First-principles data

At the RPBE//rev-vdW-DF2 level, the decomposition of chemisorbed or physisorbed SiICH₂CHCH₂ to surface-bound SiCH₂CHCH₂ and I on Co/Si-terminated CoSi(100) shows an activation barrier from the adsorbed reactant of 0.42 eV.

At the RPBE on rescaled rev-vdW-DF2 geometries level, As in place of one Al atom 2.1 Å below the Al/Ni-terminated NiAl(110) surface (remark: the same calculation in rev-vdW-DF2 missed its lab check on pure metals) shows a substitution energy (As taken from gaseous AsH3 minus 3/2 H2, Al returned to solid Al) of 1.10 eV and a segregation energy (from the like site 4.2 Å deep, negative if this site is favored) of -0.24 eV.

According to LAK + Boltzmann transport with a constant mean free path, LaZnGa (P6₃/mmc) (at the r2SCAN equilibrium geometry) (remark: the same calculation in r2SCAN missed its lab check; the mean Hall coefficient's sign depends on the scattering that is assumed) has an ordinary weak-field Hall coefficient at 295 K (negative if electron-like) (field along a) of 0.282 ×10⁻¹⁰ m³/C, an ordinary weak-field Hall coefficient at 295 K (negative if electron-like) (field along c) of -0.725 ×10⁻¹⁰ m³/C and an ordinary weak-field Hall coefficient at 295 K (negative if electron-like) (averaged over directions) of -0.054 ×10⁻¹⁰ m³/C.

According to HSE06 (partly with r2SCAN force constants) + T-matrix and Boltzmann transport, substitutional Cr in alpha-Ge (defect charge -1, spin moment 3 μ_B, concentration 1·10²⁰ cm⁻³, neglecting scattering by free electrons and holes) (remark: the same calculation in r2SCAN missed its lab check on dopants that give free carriers; leaves out scattering by the defect's spin or reorientation; from a small supercell, whose images affect the defect strongly) has a lattice thermal conductivity at 200 K of 25.6 W/(m K), a lattice thermal conductivity at 400 K of 17.4 W/(m K) and a lattice thermal conductivity at 600 K of 13.3 W/(m K).

According to DFT (PBEsol), Mg/Ti co-substituted wurtzite AlN with cation-site fractions of 16.7% Mg and 16.7% Ti ((0001) film, equibiaxial strain -2%, one SQS realization (Al₃₂Mg₈Ti₈N₄₈), single polarization domain) (remark: the same calculation in r2SCAN+rVV10 missed its lab check) has a piezoelectric constant d33,f of a clamped film (along its normal) of 4.75 pm/V.

At the PBE0-D3(BJ)//ωB97X-D3(BJ) level, the process TaS(g) + e⁻ → Ta⁺(g) + S(g) + 2e⁻ (remark: not checked against measurements; a ground state's spin is unsure; an atom's spin-orbit lowering may be too small) shows a thermochemical threshold energy at 0 K of 12.83 eV.

At the hybrid DFT (HSE06) level, a Cr atom occupying a Si lattice site in 4H-SiC (4H polytype, charge -1, spin 3/2, on the quasi-cubic site of Si, about Cs symmetry, nucleus: Si with 4 C at 1.86 to 1.91 Å, 3.13 Å from the atom with the most spin) shows a net spin on the atom (in its Voronoi cell) of 0.020 electrons, a net s spin on the atom (in its PAW sphere) of 0.004 electrons, a net p spin on the atom (in its PAW sphere) of 0.006 electrons and a net d spin on the atom (in its PAW sphere) of 0.002 electrons.

At the DFT (r2SCAN) level, Fe (Im-3m) (in tension along [100], other stresses relaxed) (remark: not checked against measurements; functionals differ widely for this metal) shows an engineering tensile strain at the peak stress of 15 %.